Calculated properties

formula, symmetry, system, functional, volume [Å³ per atom]
nickel palladium telluride (NiPdTe2), Immm, -, r2SCAN+rVV10, 22.7
Ni0.746Pd0.254, Fm-3m, random-alloy phase, r2SCAN meta-GGA, 11.8
Ca6AgAu2, Immm, -, r2SCAN meta-GGA, 30.3
Al0.938Ti0.062N, P63mc, random-alloy phase, r2SCAN meta-GGA, 10.5